{"formula": "shorted capacitor of wurtzite AlN (0001) on Pt(111) and under Ti-ended TiN(111)", "case": "8 cation planes thick, fcc Pt and rock-salt TiN strained to fit the film, abrupt single-domain model", "xc": "TASK on r2SCAN+rVV10 geometries", "remark": "not checked against measurements; an electrode reconstructed; such voltages were far off in lab checks, mostly with the wrong sign", "built-in bias V_bi (TE minus BE electron barrier, D = 0) [V]": -1.30}
{"formula": "a shorted capacitor of wurtzite Al0.67Sc0.33N (0001) between Mo(110) electrodes", "case": "8 cation planes thick, ordered alloy with zigzag chains of the rarer cation, bcc Mo strained to fit the film, abrupt single-domain model, with Ta in place of the metal of the electrode's first plane at its top interface", "xc": "LDA on r2SCAN+rVV10 geometries", "remark": "not checked against measurements; such voltages were far off in lab checks, mostly with the wrong sign", "built-in bias V_bi (TE minus BE electron barrier, D = 0) [V]": -0.15}
{"formula": "ferroelectric Pca2_1 Hf0.5Zr0.5O2(001) film sandwiched between Ti-terminated TiN(111) electrodes under short-circuit conditions", "case": "8 cation planes thick, ordered alloy, rock-salt TiN strained to fit the film, abrupt single-domain model, polarization counted from cubic fluorite, with Ti in place of all the outermost cations at its top interface", "xc": "PBEsol on r2SCAN+rVV10 geometries", "remark": "not checked against measurements; sensitive to spin; electrons in the film probably pin an interface's barrier; such voltages were far off in lab checks, mostly with the wrong sign", "built-in bias V_bi (TE minus BE electron barrier, D = 0) [V]": 0.35}
{"formula": "short-circuited Ir(111)/Hf0.5Zr0.5O2(111)/Ir(111) capacitor with the film in the ferroelectric Pca2_1 phase", "case": "6 cation planes thick, ordered alloy, fcc Ir strained to fit the film, abrupt single-domain model, polarization counted from cubic fluorite, with 1/2 O added and 1/2 H added for each outermost cation at its top interface", "xc": "RPBE on r2SCAN+rVV10 geometries", "remark": "not checked against measurements; such voltages were far off in lab checks, mostly with the wrong sign", "built-in bias V_bi (TE minus BE electron barrier, D = 0) [V]": 0.38}
{"formula": "short-circuited capacitor of wurtzite Al0.67Sc0.33N (0001) between a Pt(111) bottom electrode and an Au(111) top electrode", "case": "8 cation planes thick, ordered alloy with zigzag chains of the rarer cation, fcc Pt and fcc Au strained to fit the film, abrupt single-domain model", "xc": "r2SCAN+rVV10", "remark": "not checked against measurements; such voltages were far off in lab checks, mostly with the wrong sign", "built-in bias V_bi (TE minus BE electron barrier, D = 0) [V]": -0.06}
{"formula": "short-circuited W(110)/ZrO2(001)/W(110) capacitor with a polar Pca2_1 film", "case": "8 cation planes thick, bcc W strained to fit the film, abrupt single-domain model, polarization counted from cubic fluorite, with 1/2 O added and 1/2 H added for each outermost cation at its top interface", "xc": "RPBE on r2SCAN+rVV10 geometries", "remark": "not checked against measurements; such voltages were far off in lab checks, mostly with the wrong sign", "built-in bias V_bi (TE minus BE electron barrier, D = 0) [V]": -0.31}
{"formula": "short-circuited Ru(0001)/HfO2(111)/Ru(0001) capacitor with a polar Pca2_1 film", "case": "6 cation planes thick, hcp Ru strained to fit the film, abrupt single-domain model, polarization counted from cubic fluorite, with 1/2 O removed for each outermost cation at its top interface", "xc": "LDA on r2SCAN+rVV10 geometries", "remark": "not checked against measurements; such voltages were far off in lab checks, mostly with the wrong sign", "built-in bias V_bi (TE minus BE electron barrier, D = 0) [V]": -0.24}
{"formula": "shorted capacitor of wurtzite Al0.67Sc0.33N (0001) on Pt(111) and under Nb-ended NbN(111)", "case": "8 cation planes thick, ordered alloy with zigzag chains of the rarer cation, fcc Pt and rock-salt NbN strained to fit the film, abrupt single-domain model", "xc": "PBEsol on r2SCAN+rVV10 geometries", "remark": "not checked against measurements; the top electrode is strained by up to 5.0%; a band edge is near the Fermi level in r2SCAN+rVV10, so carriers may spill into the film; such voltages were far off in lab checks, mostly with the wrong sign", "built-in bias V_bi (TE minus BE electron barrier, D = 0) [V]": -1.09}
{"formula": "a shorted capacitor of polar (Pca21) Hf0.5Zr0.5O2 (001) between Si-ended CoSi2(001) electrodes", "case": "8 cation planes thick, ordered alloy, fluorite-type CoSi2 strained to fit the film, abrupt single-domain model, polarization counted from cubic fluorite, with 1/2 O removed for each outermost cation at its top interface", "xc": "PBEsol on r2SCAN+rVV10 geometries", "remark": "not checked against measurements; the electrode is strained by up to 5.1%; such voltages were far off in lab checks, mostly with the wrong sign", "built-in bias V_bi (TE minus BE electron barrier, D = 0) [V]": -0.01}
{"formula": "a shorted capacitor of polar (Pca21) Hf0.5Zr0.5O2 (001) between RuAl(110) electrodes", "case": "8 cation planes thick, ordered alloy, CsCl-type RuAl strained to fit the film, abrupt single-domain model, polarization counted from cubic fluorite, with 1/2 O added and 1/2 H added for each outermost cation at its top interface", "xc": "r2SCAN+rVV10", "remark": "not checked against measurements; such voltages were far off in lab checks, mostly with the wrong sign", "built-in bias V_bi (TE minus BE electron barrier, D = 0) [V]": 0.06}
{"formula": "a shorted capacitor of polar (Pca21) HfO2 (001) between Mo(110) electrodes", "case": "8 cation planes thick, bcc Mo strained to fit the film, abrupt single-domain model, polarization counted from cubic fluorite, with 1 O added for each outermost cation at its top interface", "xc": "r2SCAN+rVV10", "remark": "not checked against measurements; such voltages were far off in lab checks, mostly with the wrong sign", "built-in bias V_bi (TE minus BE electron barrier, D = 0) [V]": 0.03}
{"formula": "a shorted capacitor of polar (Pca21) Hf0.5Zr0.5O2 (001) between Mo(110) electrodes", "case": "8 cation planes thick, ordered alloy, bcc Mo strained to fit the film, abrupt single-domain model, polarization counted from cubic fluorite, with Nb in place of all the outermost cations and 1/2 O added for each outermost cation at its top interface", "xc": "PBEsol on r2SCAN+rVV10 geometries", "remark": "not checked against measurements; such voltages were far off in lab checks, mostly with the wrong sign", "built-in bias V_bi (TE minus BE electron barrier, D = 0) [V]": 0.38}
{"formula": "short-circuited Pt(111)/Hf0.5Zr0.5O2(111)/Pt(111) capacitor with the film in the ferroelectric Pca2_1 phase", "case": "6 cation planes thick, ordered alloy, fcc Pt strained to fit the film, abrupt single-domain model, polarization counted from cubic fluorite, with Nb in place of all the outermost cations and 1/2 O added for each outermost cation at its top interface", "xc": "PBEsol on r2SCAN+rVV10 geometries", "remark": "not checked against measurements; an electrode reconstructed; rough, as the potential in the film isn't linear; such voltages were far off in lab checks, mostly with the wrong sign", "built-in bias V_bi (TE minus BE electron barrier, D = 0) [V]": -0.44}
{"formula": "(0001)-oriented wurtzite Al0.67Sc0.33N between short-circuited titanium-terminated TiN(111) electrodes", "case": "8 cation planes thick, ordered alloy with zigzag chains of the rarer cation, rock-salt TiN strained to fit the film, abrupt single-domain model, with 1/3 N removed and 1/3 O added for each outermost cation at its top interface", "xc": "TASK on r2SCAN+rVV10 geometries", "remark": "not checked against measurements; the electrode is strained by up to 5.6%; such voltages were far off in lab checks, mostly with the wrong sign", "built-in bias V_bi (TE minus BE electron barrier, D = 0) [V]": -0.64}
{"formula": "w-Al0.67Sc0.33N(0001) capacitor (W(110) electrodes, shorted, V = 0)", "case": "8 cation planes thick, ordered alloy with zigzag chains of the rarer cation, bcc W strained to fit the film, abrupt single-domain model, with 1/3 N removed for each outermost cation at its top interface", "xc": "PBEsol on r2SCAN+rVV10 geometries", "remark": "not checked against measurements; such voltages were far off in lab checks, mostly with the wrong sign", "built-in bias V_bi (TE minus BE electron barrier, D = 0) [V]": -0.17}